Calculated properties

According to Quantum ESPRESSO (PBE, equivalent core), the dimerized HO-Si(NH)-O-Si-SH surface subjected to +0.5% strain has an O(1s) core-electron binding energy shift of 0.14 eV and a ΔBE(Si 2p, right atom) of 1.54 eV.

At the DFT-r2SCAN level, BaO6Sb2 (space group P-31m, trigonal) shows a heat of formation of -2.1 eV atom⁻¹.

At the DFT code (LDA, charged gate) level, CH3|Si4|CH3 at −2% strain with 5×10¹² electrons per cm² shows an energy-gap Stark shift of -33 meV, a V_G of 1.87 V and a t_CET of 1.77 nm.

At the DFT-r2SCAN level, B2CLaNi2 (space group I4/mmm, tetragonal) shows a magnetic moment per atom of 0.0 μB per atom.

At the DFT-r2SCAN level, the (1 1 8) face of Al3AuIr5Zr (space group I4/mmm, tetragonal) shows a vacuum work function of 4.9 eV.

At the DFT-r2SCAN level, ErO6RhSr3 (space group R-3c, rhombohedral) shows a heat of formation of -2.9 eV atom⁻¹.

At the DFT-r2SCAN level, Gd3Rh4As4 (space group Pmmm) (remark: the magnetic order is undecided) shows a maximum local moment m_max of 7.05 μ_B, a magnetization of 1.19 T, a magnitude of the spin polarization at the Fermi level of 10 % and a min(E_non-FM) − E_FM of 2 meV per magnetic atom.

According to VASP (PBEsol with hybrid band edges), ZnTe doped to 10^17 atoms/cm³ with phosphorus and to 10^17.5 atoms/cm³ with sulfur (grown at 700 °C, anion share 0.2) has a log₁₀ of the hole density in cm⁻³ of 16.96, a log₁₀ of the concentration of compensating charges in cm⁻³ of 13.61 and a μ − μ_sat of -0.542 eV.

At the DFT-PBE level, the (111) surface of YOs2 (space group Fd-3m) (another cut) shows a γ_surf of 2.1 J/m2.

According to our DFT code (PBE), Hf on nitride planes Al·Ga·Al·Al·Ga·Al·Al·Ga·Al·Al on GaN at −1% strain (remark: planes in order from the GaN) has a sheet density of 9.45 10¹²/cm², a mean energy barrier height of 1.05 eV, a smallest out-of-plane buckling of a nitride atomic layer of 0.59 Å, a depth of the two-dimensional electron system (2DES) of 13.3 Å and an intersubband energy separation ΔE of 0.315 eV.

According to VASP (PBEsol), SnS doped to 10^18.15 cm⁻³ with sodium, grown at 400 °C in 10^−2.5 bar of hydrogen with the anion chemical potential a fraction 1 of the way from the anion-poor to the anion-rich limit, and subsequently annealed at 275 °C (remark: hydrogen from H2 or its compound with the anion, whichever gives it the lower chemical potential; in holes, at the solubility limit) has a base-10 logarithm of the doping limit per cm³ of 20.31.

According to the study of a defect (r²SCAN, against HSE06's band edges), substitutional P on the S site in K2PtS2 (space group Immm, orthorhombic) has a mid-gap defect formation energy in the most favourable chemical-potential limit of 0.98 eV.

According to r²SCAN+rVV10, the (1 0 0) face of I4LaTl (space group C2/m, monoclinic) has an electron affinity E_ea calculated with a semilocal XC functional of 3.93 eV and an ionisation potential from a semi-local functional of 6.23 eV.

According to DFT-r2SCAN, In3Pd2Sn (space group C2/m, monoclinic) has a D_calc of 8.80 g/cm³, a ΔE vs. competing phases of 18 meV per atom, an atomisation energy per atom of 3.54 eV atom⁻¹ and a DOS at E_F of 0.33 per eV per atom.

According to DFT-r2SCAN, Al5SnZr2 (space group P4/mmm, tetragonal) has a bulk modulus K of 106 GPa.

According to DFT-r2SCAN, Ba2PtRh (space group P-3m1, trigonal) has a calculated band gap of 0.0 eV.

At the DFT-PBE level, the (1 1 0) face of L12 Ir3Zr (space group Pm-3m, cubic) shows a vacuum work function of 4.4 eV.

According to r²SCAN+rVV10, Tl2S (space group P-3m1) has a heat of formation of -0.4 eV atom⁻¹. In the lab, Tl2S (R-3) shows a formation enthalpy of -22.7 kcal/mol (298 K).

At the DFT-PBE level, the (0 0 1) face of Ge3La2Li2 (space group Cmcm, orthorhombic) shows a vacuum work function of 3.6 eV.

At the drift-diffusion with HSE06 capture coefficients and radiative matrix elements, and fixed Auger coefficients level, Ca–P in 8 nm of Al2Ga17In17N36 shows an IQE (1000 A/cm²) of 32.7 %.

According to DFT-r2SCAN, the (1 0 1) face of GeNiPr (space group Pnma, orthorhombic) (spin-restricted) has a γ_surf of 0.8 J/m2.

According to DFT-r2SCAN, the (001) surface of La2ThGe2 (space group P4/mbm) has a γ_surf of 1.1 J/m2.

According to DFT-r2SCAN, the (1 1 2) face of AuInPPt4 (space group P4/mmm, tetragonal) has a vacuum work function of 5.0 eV.

At the DFT-r2SCAN level, GaIrLa (space group Pnma, orthorhombic) shows a calculated band gap of 0.0 eV.